Computed values

SCAN gives WSiC2 (P-4m2) a volume of 12 Å3/atom.
MACE-MPA-0+D3(BJ) (machine-learned potential) predicts that GaAlO3 (R3m) has a volume of 10 Å3/atom.
MS2 predicts that Sc2InN3 (P-3m1) (pressure: 1.5 GPa) has a volume of 12 Å3/atom.
DFT (PBEsol) gives Co2Ni2SiGe3 (Pm) (-2% [010] uniaxial strain) a volume of 13 Å3/atom.